Calculations on a complex of an oxygen-site vacancy and a zinc-on-gallium antisite defect (VO–ZnGa) in InGaZnO4 [P2/m] (Ga and Zn ordered in rows, charge +1, on the O site with 2 Ga at 1.88 to 2.15 Å and 2 Zn at 1.97 Å, atom: Zn with 4 O at 1.92 to 2.13 Å, 2.2 Å from the defect) with PBEsol ΔSCF on r2SCAN geometries (remark: such values missed their lab check, which had only other elements) yield a change in zinc 2p binding energy from its perfect-crystal value of 1.08 eV.